First-principles data

## 3C-carborundum, (111) in-plane biaxial strain of -1%
PBE0 results
calculated minimum vertical band gap: 6.495 eV
experimental value: unstrained SiC (cubic, F-43m): smallest direct gap = 6.0 eV (300 K)

## Zr4FeNi (I422)
EAM (force field) results
remark: doubtful: it relaxed to a cell whose proportions differ from the given one's by over 8%
G_Hill: 36.89 GPa
E_VRH: 100.7 GPa
elastic constant C11: 150.4 GPa
elastic constant C12: 124.8 GPa
elastic constant C13: 101.3 GPa
elastic constant C33: 167.3 GPa